DFT results

Lu2Au2In [P4/mbm], (110) top surface, current in that plane and perpendicular to [001], single crystal with fully diffuse surfaces by RPBE + a Boltzmann size-effect model (remark: not checked against measurements; its bulk resistivity comes from a calculation that missed its lab check; the phonons aren't converged; the lattice has imaginary phonons at 295 K in one or more functionals) → electrical resistivity as a 5 nm thin film at 295 K 80.0 uOhm cm, electrical resistivity as a 10 nm thin film at 295 K 68.8 uOhm cm, electrical resistivity as a 20 nm thin film at 295 K 62.0 uOhm cm
LiRh3 [Imm2], averaged over orientations, single crystal with fully diffuse surfaces by RPBE + a Boltzmann size-effect model (remark: not checked against measurements; its bulk resistivity comes from a calculation that missed its lab check) → electrical resistivity as a 5 nm thin film at 295 K 22.6 uOhm cm, electrical resistivity as a 10 nm thin film at 295 K 18.6 uOhm cm, electrical resistivity as a 20 nm thin film at 295 K 16.6 uOhm cm, electrical resistivity as a 50 nm thin film at 295 K 15.4 uOhm cm